At the DFT-HSE06 level, Cs2Mo2O7 (P-1) shows a calculated bandgap of 5.58 eV. According to DFT-HSE06, Ag8NbP7N16 (C2, #5) has a magnetic moment per atom of 0.00 μB/atom.